DFT results

Formula  Theory  Remark  log10 of the forward rate coefficient in s⁻¹ at 200 °C  log10 of the forward rate coefficient in s⁻¹ at 300 °C  log10 of the forward rate coefficient in s⁻¹ at 400 °C  log10 of the reverse reaction rate per site in s⁻¹ at unit coverages and 300 °C
*CCHCHCHCH(C)O → *CCHCCHCH(C)O + *H over Ru(10-15)  harmonic transition-state theory on RPBE//rev-vdW-DF2  -  -1.0  1.6  3.4  5.3
*MoOF → *MoF + *O over Mo(111)  harmonic transition-state theory on optB88-vdW//rev-vdW-DF2  the same calculation in rev-vdW-DF2 missed its lab check on barriers  4.7  6.1  7.2  7.5